formula  symmetry  system  method  remark  result  observed
AlVSbO6  P42nm  at 300 K  r2SCAN+U  -  a-axis phonon thermal conductivity κ$_{ph}$ 20 W/m-K; b-direction phonon thermal conductivity k$_{ph}$ 20 W/m-K; κ$_{L}$ along c 23 W/m-K  -
H$_{3}$ILiN  No. 36  conduction electrons  r2SCAN + SOC  -  thermopower at 900 K for a doping level of 1e+18 cm⁻³ -518 uV/K; thermopower at 900 K for a doping level of 1e+19 cm⁻³ -322 uV/K; thermopower at 900 K for a doping level of 1e+20 cm⁻³ -143 uV/K  -
GaH$_{5}$Sr  No. 62  -  DFT-r2SCAN  -  root mean square displacement (RMSD) of H along the crystallographic a axis at 298 K 0.189 Å; b-axis RMS displacement of H at 298 K 0.202 Å; √⟨u_c²⟩ of H at 298 K 0.205 Å  -
Mg$_{2}$N$_{4}$SrW  No. 31  -  DFT-r2SCAN  -  Fröhlich coupling constant α for electrons 1.66; E$_{b}$ (electron polaron) 111 meV; electron polaron effective mass 1.3 m₀; hole Fröhlich coupling constant 2.34; h⁺ polaron binding energy 156 meV; average LO phonon energy 65 meV  -
La3SbN2  Pmmn  at 300 K  DFT-r2SCAN  -  median phonon MFP for thermal transport 13 nm; thermal-conductivity-weighted median phonon group velocity 1.7 km/s; median phonon scattering time for heat-carrying modes 8.2 ps  -
SrYScTe4  P2/m  at 300 K  r2SCAN+rVV10  -  cutoff frequency for 50% of the phonon heat transport 45 cm-1; cutoff frequency for 90% of the phonon heat transport 107 cm-1  -
BiO$_{4}$Te  No. 5  absolute temperature 300 K  DFT-r2SCAN  -  cutoff frequency for 50% of the phonon heat transport 45 cm-1; cutoff frequency for 90% of the phonon heat transport 395 cm-1  -
Bi2O2(SO3)  P1  -  DFT-r2SCAN  signs depend on the cell's orientation  electro-optic coefficient r$_{22}$ 11.1 pm/V; electro-optic coefficient r$_{31}$ -9.40 pm/V; electro-optic coefficient r$_{21}$ -6.89 pm/V; electro-optic coefficient r$_{11}$ -6.72 pm/V; electro-optic coefficient r$_{51}$ 5.46 pm/V; electro-optic coefficient r$_{61}$ 3.88 pm/V  -
O$_{8}$Sn$_{3}$Ti  No. 71  -  DFT-r2SCAN  without LO-TO splitting  highest optical phonon frequency at Γ 772 cm-1  -
Ba$_{2}$LuO$_{6}$Sb  No. 225  conduction electrons  HSE06 + SOC  -  maximum PF/τ at 900 K with a Seebeck coefficient of at least 100 μV/K in magnitude 12 ×10¹⁰ W/(m K² s)  -
BiF3  Pnma  -  DFT-r2SCAN  -  spontaneous polarization P$_{s}$ 0.0 μC/cm²  -
BiFS$_{2}$Sr  No. 129  -  r2SCAN + SOC  The undoped crystal's own electrons and holes change the coefficient by 10 μV/K or more up to 10¹⁸ per cm³ at 600 K and up to 10¹⁹ at 900 K, and the second set's often at heavier doping and lower temperature too. Those values, of which some even have their sign reversed, hang on the gap, and on giving electrons and holes the same relaxation time. r2SCAN usually makes a gap too narrow. HSE06 gives these bands a gap of 0.70 eV  undoped electrical conductivity over relaxation time at 300 K 0.00053 ×10¹⁸ per Ω m s; undoped electrical conductivity over relaxation time at 600 K 0.14 ×10¹⁸ per Ω m s; undoped electrical conductivity over relaxation time at 900 K 1.0 ×10¹⁸ per Ω m s  -
stannite CuGaS$_{4}$Zn$_{2}$  -  -  DFT-r2SCAN  -  √⟨u_c²⟩ of Cu at 298 K 0.118 Å; root mean square atomic displacement (Cu, ⊥ c, 298 K) 0.116 Å; √⟨u_c²⟩ of Zn at 298 K 0.101 Å; root mean square atomic displacement (Zn, ⊥ c, 298 K) 0.101 Å; √⟨u_c²⟩ of Ga at 298 K 0.087 Å; root mean square atomic displacement (Ga, ⊥ c, 298 K) 0.089 Å  -
diselenium pentoxide  No. 14  -  r2SCAN and r2SCAN+rVV10  -  high-frequency relative permittivity 3.40; ionic dielectric constant 6.18; optical refractive index 1.84; n$_{max}$ − n$_{min}$ 0.338; reflectance in the transparent region below the gap 0.088; α$_{e}$ 11.3 Å³ per formula unit  -
YAu2  I4/mmm  -  PBEsol + SOC  -  a-axis resistivity at 300 K 12 μΩ-cm; resistivity parallel to c at 300 K 11 μΩ-cm  -
Cu$_{4}$Hf$_{3}$Si$_{2}$  No. 189  -  PBEsol + SOC  -  median phonon energy weighted by contribution to the resistivity at 77 K 14 meV  -
O$_{4}$RuSr  No. 141  absolute temperature 300 K  DFT-r2SCAN  -  100 × F$_{cubic}$/F$_{harmonic}$ at classical thermal displacements 18; Γ$_{4ph}$ as a percentage of Γ$_{total}$ for heat-carrying phonons 21; percentage of κ$_{lat}$ carried by phonon coherences 11  -
Cu2ZnSiS4  Pc  -  DFT-r2SCAN  -  mean vibrational wavenumber of the Cu sublattice 118 cm-1; mean vibrational wavenumber of the Zn sublattice 147 cm-1; mean vibrational wavenumber of the Si sublattice 381 cm-1; mean vibrational wavenumber of the S sublattice 286 cm-1  -
BaMgPSbSr  No. 36  -  r2SCAN+rVV10  -  root mean square displacement (RMSD) of Mg along the crystallographic a axis at 298 K 0.099 Å; b-axis RMS displacement of Mg at 298 K 0.104 Å; √⟨u_c²⟩ of Mg at 298 K 0.113 Å; root mean square displacement (RMSD) of Sb along the crystallographic a axis at 298 K 0.092 Å; b-axis RMS displacement of Sb at 298 K 0.101 Å; √⟨u_c²⟩ of Sb at 298 K 0.096 Å  -
rock-salt SrSe  Fm-3m  -  r2SCAN and r2SCAN+rVV10  -  high-frequency relative permittivity 4.72; ionic dielectric constant 5.45; optical refractive index 2.17; n$_{max}$ − n$_{min}$ 0.000; reflectance in the transparent region below the gap 0.136; α$_{e}$ 8.03 Å³ per formula unit  electronic permittivity = 4.9 (rock-salt), refractive index = 2.22 (at 589 nm)
ordered CdTe$_{0.5}$Se$_{0.25}$S$_{0.25}$  No. 121  -  r2SCAN+rVV10  -  lattice vibrational free energy at 50 K 21 meV per atom; lattice vibrational free energy at 100 K 13 meV per atom; lattice vibrational free energy at 200 K -15 meV per atom; lattice vibrational free energy at 298 K -55 meV per atom; lattice vibrational free energy at 600 K -222 meV per atom; lattice vibrational free energy at 1000 K -504 meV per atom  -
Ba$_{2}$Ga$_{2}$O$_{7}$Si  No. 4  free holes  r2SCAN + SOC  The holes are so heavy that they may hop rather than move in bands, which the calculation assumes  thermopower at 600 K for a doping level of 1e+18 cm⁻³ 771 uV/K; thermopower at 600 K for a doping level of 1e+19 cm⁻³ 572 uV/K; thermopower at 600 K for a doping level of 1e+20 cm⁻³ 373 uV/K; thermopower at 600 K for a doping level of 1e+21 cm⁻³ 167 uV/K  -
F$_{5}$HgRb  No. 12  -  DFT-r2SCAN  -  root-mean-square displacement of Rb along one axis at 0 K 0.056 Å; root-mean-square displacement of Hg along one axis at 0 K 0.039 Å; root-mean-square displacement of F along one axis at 0 K 0.079 Å  -
Cu$_{3}$Fe$_{4}$LuO$_{12}$  No. 204  -  r2SCAN+U and HSE06  has imaginary modes  high-frequency relative permittivity 7.86; optical refractive index 2.80; n$_{max}$ − n$_{min}$ 0.000; reflectance in the transparent region below the gap 0.225; α$_{e}$ 33.0 Å³ per formula unit; highest polar longitudinal optical phonon frequency 660 cm-1  -